Simulation summary

According to r2SCAN+rVV10, rock salt TlCl in Fm-3m has an average electron effective mass of 0.35 m_0. In the lab, TlCl (Pm-3m) shows an electron mass of 0.56 m_e (polaron mass, low temperature, cyclotron resonance).
According to DFT-r2SCAN, monoclinic Co2Mg3Y4 in P2/m has an atomic volume of 24.3 A^3/atom.
At the DFT-r2SCAN level, hexagonal Sr3RuC3N3 in P6_3/m shows a bulk-to-shear modulus ratio of 3.83, a longitudinal elastic wave velocity (v_l) of 4.61 km s⁻¹, a transverse speed of sound of 2.03 km s⁻¹, a Debye-averaged speed of sound of 2.29 km s⁻¹, a Θ_D of 257 K and a glass limit of κ_lat of 0.69 W/m-K.
At the r2SCAN+rVV10 level, RbNaTl2I4 in P2/m shows an E_form of -1.12 eV/atom.
According to r2SCAN+rVV10, triclinic Sn4SrTe6 in P1 has a V_zz at the Sr nucleus of 4.23 ×10²¹ V/m², a Sr quadrupolar asymmetry parameter η_Q of 0.43, a magnitude of e²qQ/h at the Sr site of 31.2 MHz and a highest ν_NQR(Sr) of 5.13 MHz.
According to DFT-r2SCAN, tetragonal ordered Hf0.5Zr0.5Fe in P4/mmm has an atomic volume of 15.8 A^3/atom.
At the DFT-r2SCAN level, tetragonal ZnIr6Fe2 in P4_2/mnm shows a Fe 3d electron count per atom (filled states) of 6.5, a Fe 3d-band center vs. E_F (occupied states) of -3.43 eV, an Ir 5d electron count per atom (filled states) of 8.0, an Ir 5d-band center vs. E_F (occupied states) of -3.56 eV, a Zn 3d electron count per atom (filled states) of 10 and a Zn 3d-band center vs. E_F (occupied states) of -7.25 eV.
According to DFT-r2SCAN, hexagonal SnAgZr in P6_3mc has a product of resistivity and electron mean free path along the least favourable axis of 67.9 ×10⁻¹⁶ Ω m².
At the r2SCAN+rVV10 level, Y4BiSb2Se in P2/m shows a Fermi-level DOS including spin-orbit effects of 0.25 per eV per atom.
According to r2SCAN shifted to the HSE06 gap + spin-orbit coupling, PtGeAs in Pbca has a n_a(589 nm) of 4.43, a b-axis refractive index at 589 nm of 4.44 and a refractive index n_c at 589 nm of 4.48.
At the DFT-r2SCAN level, monoclinic K3LuP2O8 in P2_1/m shows a VB1–VB2 splitting of 0.00 eV.
According to DFT-r2SCAN, monoclinic Al9Rh2 in P2_1/c has a density of electronic states at ε_F of 0.20 per eV per atom.